Computed values

[B3LYP-D4/C-PCM] the second transition state in the aqueous cleavage of the Ti-O bond of TiF3-OTi(OH)3 (a cluster model of TiO2) by HF, 3 further explicit waters, etchant at 1 mol/L, a path on which the metal first binds the new group; at this point: H transfer: Ti–O(leaving group) distance = 2.039 Å, imag. freq. (abs. value) = 730 1/cm